B2 InPd, +1.2% biaxial strain parallel to (110) | PBEsol | calculated energy band gap 0.00 eV; vs experiment: unstrained InPd (B2, Pm-3m): band gap = 0 eV (a metal, no gap)
Al4ZrGeS10 in Amm2 | r2SCAN | calculated energy band gap 0.90 eV
tetragonal RhNb in P4/mmm, No. 123 | HSE06 | calculated energy band gap 0.00 eV; vs experiment: band gap = 0 eV (L1_0, a metal, no gap)
orthorhombic Al2Ga3P4Sb in Imm2, No. 44, +4.5% biaxial strain parallel to (001) | GW (G₀W₀@r2SCAN) | calculated energy band gap 1.34 eV